{"compound": "In5PAs2Sb2", "space_group": "R3m", "system": "(0001) biaxial strain, ε = +3%", "method": "PET-OMat-S (machine-learned potential)", "energy relative to the unstrained cell [meV/atom]": 15.04, "mean in-plane stress, positive in tension [GPa]": 2.469}
{"compound": "cristobalite-type BPO4", "space_group": "I-4", "system": "+2.25% biaxial strain in the (001) plane, other dimensions held", "method": "DFT (r2SCAN)", "energy relative to the unstrained cell [meV/atom]": 2.718, "mean in-plane stress, positive in tension [GPa]": 2.509}
{"compound": "ordered PbGe0.25Sn0.75", "space_group": "P2", "system": "+2% uniaxial strain parallel to [001]", "method": "PET-OMat-S (machine-learned potential)", "energy relative to the unstrained cell [meV/atom]": 0.958, "uniaxial stress, positive in tension [GPa]": 0.427}
{"compound": "CsMnCl3", "space_group": "R-3m", "system": "+1.5% uniaxial strain along [1-100]", "method": "PET-OMat-S (machine-learned potential)", "remark": "not the ground state", "energy relative to the unstrained cell [meV/atom]": 0.510, "uniaxial stress, positive in tension [GPa]": 0.365}
{"compound": "ordered W0.8Mo0.2N", "space_group": "P-6m2", "system": "(0001) biaxial strain, ε = +1.6%", "method": "DFT-PBEsol", "remark": "doubtful", "energy relative to the unstrained cell [meV/atom]": 9.293}
{"compound": "ordered Sc0.25In0.75N", "space_group": "Pm-3m", "system": "ε_biax = -4.5% in the (001) plane, all other strains zero", "method": "SCAN", "energy relative to the unstrained cell [meV/atom]": 87.25, "mean in-plane stress, positive in tension [GPa]": -28.11}
{"compound": "V2TaNbO8", "space_group": "Imm2", "system": "-1.6% uniaxial strain parallel to [010]", "method": "PET-OMat-S (machine-learned potential)", "energy relative to the unstrained cell [meV/atom]": 3.573, "uniaxial stress, positive in tension [GPa]": -6.145}
{"compound": "ordered In0.375Al0.625Sb", "space_group": "Cm", "system": "(010) biaxial strain, ε = +1%", "method": "DFT-PBEsol", "energy relative to the unstrained cell [meV/atom]": 1.873, "mean in-plane stress, positive in tension [GPa]": 0.958}
{"compound": "ordered Si0.5Ge0.5", "space_group": "Cm", "system": "+3% [010]/[001] shear strain", "method": "GFN1-xTB (tight binding)", "energy relative to the unstrained cell [meV/atom]": 2.313, "shear stress [GPa]": 1.066}
{"compound": "KLaBi", "space_group": "I4/mmm", "system": "+4.5% [001]/[100] shear strain", "method": "PET-OMAD-S (machine-learned potential)", "energy relative to the unstrained cell [meV/atom]": 1.963, "shear stress [GPa]": 0.348}
{"compound": "FePt2Ni", "space_group": "Pmmm", "system": "-1.2% uniaxial strain along [001]", "method": "EAM (force field)", "energy relative to the unstrained cell [meV/atom]": 0.769, "uniaxial stress, positive in tension [GPa]": -1.705}
{"compound": "33R-carborundum", "system": "-3% uniaxial strain parallel to [1-100]", "method": "PET-OMat-S (machine-learned potential)", "energy relative to the unstrained cell [meV/atom]": 13.72, "uniaxial stress, positive in tension [GPa]": -14.03}